* Sn2SSe [Amm2], sheet, 1 layer: r²SCAN+rVV10 energy of formation -0.35 eV/atom
* InGaPAs [P3m1, trigonal], Cd_In (next to 3 As and 1 P), 1 in 8: GGA-PBE (remark: doubtful: it includes the strain energy of another functional's geometry) substitution energy 0.61 eV
* TaNb₂WO₈ [Cmm2, orthorhombic]: SevenNet-0 (machine-learned potential) (remark: doubtful: it relaxed to a cell whose proportions differ from the given one's by over 8%) volume 12.4 Å³/atom
* Ti₃MoCo₈ [P-4m2, tetragonal]: GGA-PBE density of states within about 0.4 eV of the Fermi level 1.516 states/eV per atom, spin polarisation near the Fermi level -9.27 %, largest spin moment on one atom 0.392 μB
* MgMnRh4O8 [F-43m]: GGA-PBE (remark: doubtful) hole mass (harmonic mean over directions) 1.794 m_e
* GaAlSb₂(11-20) [R3m, rhombohedral], 4.4 Å film: PBE+D3(BJ) calculated band gap 1.14 eV
* YCuAs₂(100) [P4/nmm, tetragonal], 3.9 Å film: GGA-PBEsol surface energy 1.16 J/m2
* In₂AsP [P3m1, trigonal]: PET-OMAD-S+D3(BJ) (machine-learned potential) highest zone-centre vibration of the computed cell 330.9 cm⁻¹